First-principles data

Sc3AgAl3Sn2 (P-62m, hexagonal) was studied in r²SCAN, where its field gradient Vzz (Sc) equals 0.54 ×10²¹ V/m², its field gradient's asymmetry (Sc) equals 0.17, its quadrupole coupling size (Sc) equals 2.85 MHz, its highest NQR line (Sc) equals 0.609 MHz, its field gradient Vzz (Ag) equals -4.29 ×10²¹ V/m² and its field gradient's asymmetry (Ag) equals 0.00.
NH4AmHP3O10 (P-1, triclinic) was studied in r2SCAN+rVV10, where its field gradient Vzz (N) equals -1.05 ×10²¹ V/m², its field gradient's asymmetry (N) equals 0.39, its quadrupole coupling size (N) equals 0.521 MHz and its highest NQR line (N) equals 0.442 MHz.
La6Ge2Bi3Te (C2/m, monoclinic) was studied in r2SCAN+rVV10, where its field gradient Vzz (Te) equals -1.58 ×10²¹ V/m² and its field gradient's asymmetry (Te) equals 0.52.
Within r2SCAN+rVV10, BaLaAgTe2Se (Cmcm, orthorhombic) is found to have a field gradient Vzz (Ag) of -1.87 ×10²¹ V/m², a field gradient's asymmetry (Ag) of 0.28, a field gradient Vzz (Ba) of -1.81 ×10²¹ V/m², a field gradient's asymmetry (Ba) of 0.35, a quadrupole coupling size (Ba) of 10.3 MHz and a highest NQR line (Ba) of 5.26 MHz.
Within r2SCAN+rVV10, Tl5AcTe4 (C2/m, monoclinic) is found to have a field gradient Vzz (Ac) of 3.48 ×10²¹ V/m² and a field gradient's asymmetry (Ac) of 0.21.
Within r²SCAN, Mn3FeN (Pm-3m, cubic) is found to have a field gradient Vzz (N) of 0.23 ×10²¹ V/m², a field gradient's asymmetry (N) of 0.00, a quadrupole coupling size (N) of 0.112 MHz and a highest NQR line (N) of 0.084 MHz.
Within r²SCAN, V12GaAs3 (Pmmm, orthorhombic) is found to have a field gradient Vzz (Ga) of 0.64 ×10²¹ V/m², a field gradient's asymmetry (Ga) of 0.63, a quadrupole coupling size (Ga) of 2.65 MHz and a highest NQR line (Ga) of 1.41 MHz.
Tl4LaY3Te8 (R-3m, rhombohedral) was studied in r2SCAN+rVV10, where its field gradient Vzz (La) equals 0.82 ×10²¹ V/m², its field gradient's asymmetry (La) equals 0.00, its quadrupole coupling size (La) equals 4.09 MHz, its highest NQR line (La) equals 0.877 MHz, its field gradient Vzz (Y) equals -0.65 ×10²¹ V/m² and its field gradient's asymmetry (Y) equals 0.17.
Within r2SCAN+rVV10, GaPSe4 (P-42c) is found to have a field gradient Vzz (Ga) of -2.42 ×10²¹ V/m², a field gradient's asymmetry (Ga) of 0.05, a quadrupole coupling size (Ga) of 10.0 MHz, a highest NQR line (Ga) of 5.00 MHz, a field gradient Vzz (P) of 0.199 ×10²¹ V/m² and a field gradient's asymmetry (P) of 0.18.
Within r²SCAN, NbPdGa (P63/mmc, hexagonal) is found to have a field gradient Vzz (Nb) of -9.83 ×10²¹ V/m², a field gradient's asymmetry (Nb) of 0.00, a quadrupole coupling size (Nb) of 76.0 MHz, a highest NQR line (Nb) of 12.7 MHz, a field gradient Vzz (Pd) of 1.85 ×10²¹ V/m² and a field gradient's asymmetry (Pd) of 0.00.
Within r²SCAN, LaIr4Sn6 (I-42m, tetragonal) is found to have a field gradient Vzz (La) of 19.5 ×10²¹ V/m², a field gradient's asymmetry (La) of 0.00, a quadrupole coupling size (La) of 97.3 MHz and a highest NQR line (La) of 20.8 MHz.
C18H9BF10N2 (P-1, triclinic) was studied in r2SCAN+rVV10, where its field gradient Vzz (B) equals -1.02 ×10²¹ V/m², its field gradient's asymmetry (B) equals 0.80, its quadrupole coupling size (B) equals 1.00 MHz and its highest NQR line (B) equals 0.551 MHz.
Within r²SCAN, TaAlSi (Fdd2) is found to have a field gradient Vzz (Ta) of 3.71 ×10²¹ V/m², a field gradient's asymmetry (Ta) of 0.87, a quadrupole coupling size (Ta) of 284 MHz, a highest NQR line (Ta) of 56.0 MHz, a field gradient Vzz (Al) of -2.51 ×10²¹ V/m² and a field gradient's asymmetry (Al) of 0.06.
Within r²SCAN, CaCuZn6 (P4/mmm, tetragonal) is found to have a field gradient Vzz (Ca) of 1.28 ×10²¹ V/m², a field gradient's asymmetry (Ca) of 0.00, a quadrupole coupling size (Ca) of 1.26 MHz, a highest NQR line (Ca) of 0.271 MHz, a field gradient Vzz (Cu) of 1.60 ×10²¹ V/m² and a field gradient's asymmetry (Cu) of 0.00.
Within r²SCAN, TiRh2Cu (Pmmn, orthorhombic) is found to have a field gradient Vzz (Ti) of -0.01 ×10²¹ V/m², a field gradient Vzz (Rh) of -1.73 ×10²¹ V/m², a field gradient's asymmetry (Rh) of 0.83, a field gradient Vzz (Cu) of 0.10 ×10²¹ V/m², a field gradient's asymmetry (Cu) of 0.19 and a quadrupole coupling size (Cu) of 0.507 MHz.
Within r²SCAN, Y3Mg2Ag (P4/mmm) is found to have a field gradient Vzz (Mg) of 0.20 ×10²¹ V/m², a field gradient's asymmetry (Mg) of 0.00, a quadrupole coupling size (Mg) of 0.951 MHz, a highest NQR line (Mg) of 0.285 MHz, a field gradient Vzz (Ag) of -3.35 ×10²¹ V/m² and a field gradient's asymmetry (Ag) of 0.00.